Calculated properties

formula & symmetry & case & method & remark & result \\
\hline
gas-phase reaction RuCp(allyl)(CO) → Ru(allyl)(CO) + Cp & - & - & a collision-limit estimate on r²SCAN-D4//PBE0-D3(BJ) & not checked against measurements & log10 of an upper bound on the high-pressure rate constant in s⁻¹ (200 °C) -23.7; log10 of an upper bound on the high-pressure rate constant in s⁻¹ (300 °C) -15.9; log10 of an upper bound on the high-pressure rate constant in s⁻¹ (400 °C) -10.4 \\
the Σ9 (771)/(-5-57)[1-10] asymmetric tilt grain boundary in fcc Cu & - & - & DFT (r2SCAN) & a lower structure may exist; may depend on the cell's size & shortest Cu-Cu distance 2.34 Å \\
H/Si(100)-(2×1) at one H per dimer atom & - & reaction RuCp2 → Ru(C5H5)* + C5H5* (with further changes of bonds, opening one of the surface's Si-Si bonds; RuCp2 = bis(cyclopentadienyl)ruthenium), supercell area of 1.18 nm² & r²SCAN+rVV10 & this method missed its lab check on barriers; a higher saddle may lie on the way; other bonds change too; the saddle covers only part of the step & activation barrier (from the adsorbed state) 2.46 eV; transition-state energy (relative to the separated reactants) 1.90 eV \\
HCl adsorption on clean P4_2/mnm SnO$_{2}$(110) & - & coverage 0.78 per nm², reacted: split into Cl (on Sn) and H (on O), 1 Cl-H bond opened & r²SCAN+rVV10 & - & net Bader charge on the adsorbate's original atoms 0.02 e; vacuum level shift on adsorption 0.00 eV \\
surface-bound HF on silicon-terminated NiSi$_{2}$(111) & - & - & detailed balance with unit sticking on rev-vdW-DF2 & this method missed its lab check on binding energies & log10 of the desorption rate constant in s⁻¹ (200 °C) 12.0; log10 of the desorption rate constant in s⁻¹ (300 °C) 12.2; log10 of the desorption rate constant in s⁻¹ (400 °C) 12.3 \\
Si-doped m-ZrO$_{2}$ (P21/c), 6.25 cat% Si & - & film constrained in plane to the (111) net of the polar phase, biaxially strained by -1%, own lowest-energy orientation, alloy modeled by one Zr$_{30}$Si$_{2}$O$_{64}$ SQS & r²SCAN+rVV10 & the monoclinic phase is strongly distorted & effective coordination number of Si 4.0; mean bond length of Si 1.669 Å; effective coordination number of Zr 6.2; mean bond length of Zr 2.124 Å; effective coordination number of O 2.9; mean bond length of O 2.071 Å \\
gas-phase electron-impact dissociative ionization e + InCl$_{2}$I → InClI⁺ + Cl + 2e & - & - & CCSD(T)//ωB97X-D3(BJ) & not checked against measurements & thermochemical threshold energy at 0 K 11.35 eV \\
neutral He atom interacting with a neutral Si atom in vacuum & - & pair energy minus the sum of the isolated-atom energies, lowest state found & scalar-relativistic LDA & not checked against measurements & interaction energy (0.25 Å apart) 464.9 eV; interaction energy (0.3 Å apart) 329.7 eV; interaction energy (0.35 Å apart) 245.6 eV; interaction energy (0.4 Å apart) 187.6 eV; interaction energy (0.45 Å apart) 144.3 eV; interaction energy (0.5 Å apart) 111.0 eV \\
an extra Mo atom in amorphous Ru50Ta50 & - & relaxed from the largest voids, mean over sites & DFT (r2SCAN) & a learned potential made the glass & Bader charge of Mo (at the easiest hop's saddle) 0.05 e; Bader volume of Mo (at the easiest hop's saddle) 16.3 Å³; magnetic moment of Mo (at the easiest hop's saddle) 0.0 μB; distance from Mo to its nearest atom (at the easiest hop's saddle) 2.47 Å \\
aqueous-phase acidic hydrolysis of the silicon–nitrogen bond by H$_{3}$O⁺ in silicon nitride modeled as the Si(OH)$_{3}$-NHSiH$_{3}$ cluster & - & 3 additional explicit water molecules, 1 M etchant, associative mechanism & ωB97M-V/SMD//B3LYP-D4 & this method missed its lab check; ωB97M-V's Si-N barriers are far below those from measured etch rates & gas-phase electronic part of the Gibbs energy barrier at 25 °C -79.3 kJ/mol; continuum solvation part of the Gibbs energy barrier at 25 °C 43.1 kJ/mol; zero-point part of the Gibbs energy barrier at 25 °C 17.9 kJ/mol; thermal enthalpy part of the Gibbs energy barrier at 25 °C -7.1 kJ/mol; entropic (-TΔS) part of the Gibbs energy barrier at 25 °C 67.8 kJ/mol \\
TiN(111), with a full layer of O in the places of the next N, and H on one O in three & - & tricarbonyl(trimethylenemethane)ruthenium adsorbed on a full inhibitor layer of trimethoxy(propyl)silane (bound by Si(nPr)(OMe)3 + H* → SiC5H13O2* + CH4O; 1.8 per nm²), 1.62 nm² cell & transition-state theory on optB88-vdW//r²SCAN+rVV10 & not checked against measurements; with estimated vibrations & Arrhenius activation energy of molecular desorption (250 °C) 0.67 eV; log10 of the rate constant of molecular desorption in s⁻¹ (150 °C) 9.6; log10 of the rate constant of molecular desorption in s⁻¹ (250 °C) 11.1; log10 of the rate constant of molecular desorption in s⁻¹ (350 °C) 12.1 \\
CO on CO-precovered Ru(10-15) (precoverage 8.9 nm⁻²) & - & A = 1.35 nm² & rev-vdW-DF2 & the layer rearranges into a higher form than its reference, and a lower one may exist; the search may have missed a lower arrangement of the layer & shortest bond from adsorbate C to surface Ru 2.06 Å; shortest bond from adsorbate O to surface Ru 2.27 Å; C-O bond length within the adsorbate 1.29 Å \\
amorphous In-Ga-Zn oxide (In:Ga:Zn = 1:3:2) & - & Zn atom (bonded to 4 O at 1.92 to 2.02 Å), defect-free, quenched sample 3 & LAK on r²SCAN geometries & such values missed their lab check; a learned potential made the glass; the sign means little, as η is near 1 & quadrupole coupling C_Q of ⁶⁷Zn -14.3 MHz \\
reaction Rh(acac)(cod)* + O* → Rh(cyclo[CH2CH2CHCHCH2CHCHCH])(acac)* + OH* on Rh(211) & - & acac: acetylacetonate, cod: 1,5-cyclooctadiene & r²SCAN+rVV10//rev-vdW-DF2 & the same calculation in rev-vdW-DF2 missed its lab check; the slab's lower magnetic state isn't used; further bonds break past the saddle & activation barrier from the separately adsorbed reactants 1.41 eV \\
neutral Al atom interacting with a neutral K atom in vacuum & - & lowest-energy spin-unrestricted solution found & scalar-relativistic Hartree-Fock & unlike r2SCAN's & net number of unpaired spins (1 Å apart) 0.00 \\
low-cristobalite SiO$_{2}$ (101) facet terminated by single silanols at 4.9/nm² & - & N atom (in C6H19HfN4; bonded to 2 C and Hf; one of 2 alike) of the adsorbed product of the step O-Hf(NEtMe)3* + N2H4 → O-Hf(NEtMe)2(NHNH2)* + HNEtMe (earlier: Hf(NEtMe)4 binds at O-H and loses NEtMe as HNEtMe), at a coverage of 0.61/nm² & r²SCAN ΔSCF on r²SCAN+rVV10 geometries & not checked against measurements; the product may have lower forms & core-level N 1s binding-energy shift (relative to N bonded to 2 C and Hf in gaseous Hf(NEtMe)4) 0.25 eV; initial-state part of the N 1s shift (relative to N bonded to 2 C and Hf in gaseous Hf(NEtMe)4) 0.68 eV; final-state (screening) part of the N 1s shift (relative to N bonded to 2 C and Hf in gaseous Hf(NEtMe)4) -0.43 eV \\
ligand-exchange pathway from SiHCl$_{3}$ + SiH$_{2}$I$_{2}$ to SiHCl$_{2}$I + SiH$_{2}$ClI in the gas phase & - & - & r²SCAN-D4//ωB97X-D3(BJ) & not checked against measurements & activation enthalpy at 298 K (from separated reactants, singlet path) 159.2 kJ/mol \\
CNH* dissociation to CN* + H* at the (110) surface of tungsten & - & - & r²SCAN+rVV10//rev-vdW-DF2 & the same calculation in rev-vdW-DF2 missed its lab check & activation barrier from the adsorbed reactant 1.06 eV \\
the gas-phase reaction SnCl4(thf) → SnCl4 + THF & - & thf: tetrahydrofuran & PBE0-D3(BJ) & not checked against measurements & bond dissociation enthalpy at 298 K 46.2 kJ/mol; reaction entropy at 298 K and 1 bar 159 J/(mol K) \\
gaseous Ru(C2H4)(CO)2 & - & name: dicarbonyl(ethylene)ruthenium & binary-encounter-Bethe (BEB) theory on Hartree-Fock orbitals with an ωB97M-V threshold & not checked against measurements; Hartree-Fock's electronic state may differ from DFT's & total electron-impact ionization cross section at 10 eV 0.412 Å²; total electron-impact ionization cross section at 12 eV 1.21 Å²; total electron-impact ionization cross section at 15 eV 2.69 Å²; total electron-impact ionization cross section at 20 eV 5.50 Å²; total electron-impact ionization cross section at 30 eV 10.3 Å²; total electron-impact ionization cross section at 50 eV 14.6 Å² \\
InFI⁻ + I dissociation channel of electron attachment to an isolated InFI$_{2}$ molecule & - & - & ωB97M-V//ωB97X-D3(BJ) & not checked against measurements & thermochemical threshold energy at 0 K -0.74 eV \\
Al-substituted rutile TiO$_{2}$ (8-f.u. supercell, 2 Al_Ti, 1 oxygen vacancy) & - & lowest arrangement found, (101) film strained 50% of the way to the lattice of SnO2, space group P1 & r²SCAN+rVV10 & not checked against measurements & share of O in the valence band edge 0.97; share of Ti in the conduction band edge 0.89; share of O in the conduction band edge 0.09 \\
FeSi-type ruthenium monosilicide & P2$_{1}$3 & Si-site Sn (Sn$_{\mathrm{Si}}$), dopant-favourable growth limit, (Δμ_Sn, Δμ_Si) = (-0.25, -1.32) eV with respect to the elements & r²SCAN with HSE06 band edges & an unsure finite-size correction; the defect may not keep this charge in a larger cell; not checked against measurements & formation energy with Fermi level at valence band top (charge -2) 2.59 eV \\
MgO (magnesia) & - & O-site C (C$_{\mathrm{O}}$), charge +2, spin 1, about C2v symmetry, nucleus: O with 1 C at 1.39 Å and 4 Mg at 1.96 to 2.38 Å, 1.39 Å from the atom with the most spin & hybrid DFT (HSE06) & this charge is never the stable one & principal ¹⁷O hyperfine value (smallest in size) 8.51 MHz; principal ¹⁷O hyperfine value (middle in size) -24.4 MHz; principal ¹⁷O hyperfine value (largest in size) -25.8 MHz; core-polarization part of the isotropic ¹⁷O hyperfine coupling 17.5 MHz \\
cleavage of the In(OH)–O bond in gas-phase InO(OH) & - & - & CCSD(T)//ωB97X-D3(BJ) & not checked against measurements & bond dissociation energy at 0 K 2.39 eV \\
SiMe3Cl adsorbed on fluorinated wurtzite ZnO(10-10), with 11.9 F per nm² & - & non-dissociative adsorption, θ = 0.75 nm⁻² & r²SCAN+rVV10 & the surface is metastable, as it has a lower form; at best metastable, as a reacted form is lower in r2SCAN+rVV10; a bond of the surface opens & net Bader charge on the adsorbate 0.14 e; vacuum level shift on adsorption -1.29 eV \\
MgSiO$_{3}$ with an amorphous structure & - & reaction Mg-O + H2O → Mg-OH + H-O of one molecule with one Mg-O bond, at one 3.04 Å bond picked as typical, with the attacked Mg bonded to 5 O, and the leaving O to 2 Si at angles of 77° and 149° to the bond & rev-vdW-DF2 on r²SCAN+rVV10 geometries & not checked against measurements; a learned potential made the glass; other bonds change too; the search is unsure in glasses with a metal; counted from a lower form of the glass & energy of the molecule beside the bond before it reacts (relative to the free gas and the empty glass) -0.76 eV \\
XeF2 adsorbed on bare Ti(0001) & - & coverage 0.84 per nm², reacted: split into Xe (unbound) and 2 × F (on Ti), 2 Xe-F bonds opened & rev-vdW-DF2 & the program warned about an electronic state & shortest bond from adsorbate F to surface Ti 2.08 Å \\
AlCl$_{2}$(a) → AlCl(a) + Cl(a) on Al$_{3}$Sc(111)-Al/Sc & - & - & harmonic transition-state theory on r²SCAN+rVV10//rev-vdW-DF2 & the same calculation in rev-vdW-DF2 missed its lab check on barriers & log10 of the forward rate constant in s⁻¹ (200 °C) 10.5; log10 of the forward rate constant in s⁻¹ (300 °C) 10.9; log10 of the forward rate constant in s⁻¹ (400 °C) 11.2; log10 of the backward rate constant in s⁻¹ (300 °C, per site at unit coverages) 9.6 \\
sinoite (disilicon dinitride oxide) & - & N-site vacancy (V$_{\mathrm{N}}$), charge +2, spin 1/2, about C1 symmetry, nucleus: Si with 1 O at 1.59 Å and 2 N at 1.68 to 1.69 Å, 3.09 Å from the atom with the most spin & r²SCAN on HSE06 geometries & this charge is never the stable one; the isotropic part lacks core polarization & isotropic ²⁹Si hyperfine coupling a -158 MHz; axial ²⁹Si hyperfine coupling b (A∥ = a + 2b) -19.5 MHz \\
diffusion of the Si vacancy along the coincidence interface of Pnma NiSi(010) with Ta-terminated WC-type TaN(0001) & - & matched at 5:19 surface cells, rotated by 7.4°, TaN strained by 3.5% and -3% & DFT-PBEsol & the same calculation in r2SCAN missed its lab check; an idealized interface & migration barrier (along [100]) 1.33 eV; migration barrier (along [00-1]) 1.33 eV; migration barrier in the easiest direction minus the bulk's 0.38 eV; migration barrier in the easiest direction minus the bulk's, plus the segregation energy -0.59 eV \\
ZnInGaO$_{4}$ (indium gallium zinc oxide) & R3m & Zn-site Si (Si$_{\mathrm{Zn}}$) & DD-RSH-CAM & a further charge may be stable & highest stable charge 2 e; lowest stable charge 0.00 e \\